DFT results

the reaction CHCCHCHCHC* → CHCCH* + CHCHC* on Rh(211)
functional: RPBE//rev-vdW-DF2
remark: not checked against measurements
reaction energy with each species adsorbed separately: 0.07 eV

*SiFCH3 → *SiCH3 + *F over Mo(110)
functional: rev-vdW-DF2
remark: not checked against measurements
reaction energy with each species adsorbed separately: -0.54 eV

*C2H5 → *CH3CH + *H over Ir(211)
functional: optB88-vdW//rev-vdW-DF2
remark: not checked against measurements
reaction energy with each species adsorbed separately: -0.50 eV

amorphous Si3N4, surface groups: 4.3 NH2/nm² + 4.3 NH/nm², reaction N-H* + Ru(PhEt)(Et-chd) → N-Ru(Et-chd)(PhEt·H)* (Ru(PhEt)(Et-chd) = (1-ethyl-1,4-cyclohexadiene)(ethylbenzene)ruthenium) at a full inhibitor layer of butanal (bound by butanal → C4H8O*; 0.9 per nm²), lateral cell area: 1.16 nm²
functional: optB88-vdW//r²SCAN+rVV10
remark: not checked against measurements; its edge-sharing tetrahedra may be unusually reactive; one patch of a glass that a learned potential made; the slab has a lower form
reaction energy from the separated reactants to the adsorbed products: -0.05 eV

dissociation step *Ru(CO)2 → *Ru(CO) + *CO on N/Ru(0001) with 3.9 N atoms per nm² already on the surface, simulation cell of 1.02 nm² in the surface plane
functional: rev-vdW-DF2
remark: this method puts whole depositions too far uphill; the search may have missed a lower arrangement of the layer
reaction energy with each species adsorbed separately: 0.22 eV

amorphous HfO2 with 6.7 OH per 100 Å² of surface, reaction O-H* + HfCp(NMe2)3 → O-Hf(C5H5)(NMe2)2* + HNMe2 (HfCp(NMe2)3 = (cyclopentadienyl)tris(dimethylamido)hafnium) at a full inhibitor layer of butylamine (bound by BuNH2 + OH* → C4H10N* + H2O; 4.2 per nm²), lateral cell area: 1.19 nm²
functional: rev-vdW-DF2//r²SCAN+rVV10
remark: not checked against measurements; a spectator ligand has slipped on or left its metal; a surface atom is drawn up, over an unknown barrier; one patch of a glass that a learned potential made
reaction energy from the separated reactants to the adsorbed products: 2.32 eV

elementary step SiI3CH2CHCH2* + * → SiI2CH2CHCH2* + I* on CoSi2(111) with Si termination
functional: RPBE//rev-vdW-DF2
remark: not checked against measurements
reaction energy with each species adsorbed separately: -0.96 eV

the reaction H2O* → OH* + H* on Si-terminated C54-TiSi2(111)
functional: optB88-vdW//rev-vdW-DF2
remark: not checked against measurements
reaction energy with each species adsorbed separately: -0.79 eV

elementary step AlBr2I* + * → AlBrI* + Br* on Al3Ti(110) with Al termination
functional: r²SCAN+rVV10//rev-vdW-DF2
remark: this method puts whole depositions too far uphill
reaction energy with each species adsorbed separately: 0.05 eV

elementary step SiCl3CH2CHCH2* → SiCl2CH2CHCH2* + Cl* on the Si-terminated (011) surface of MnP-type RhSi (axes b < a < c)
functional: optB88-vdW//rev-vdW-DF2
remark: not checked against measurements
reaction energy with each species adsorbed separately: -1.14 eV

bare TiN(100), reaction IMe → C5H8N2* (in which its C bonds to the surface's N; IMe = 1,3-dimethylimidazol-2-ylidene), 1.16 nm² cell
functional: r²SCAN+rVV10
remark: not checked against measurements
reaction energy from the separated reactants to the adsorbed products: -1.38 eV

SiH2Cl* → SiH2* + Cl* on Si-terminated TiSi(210) (b < c < a)
functional: r²SCAN+rVV10//rev-vdW-DF2
remark: not checked against measurements
reaction energy with each species adsorbed separately: -0.16 eV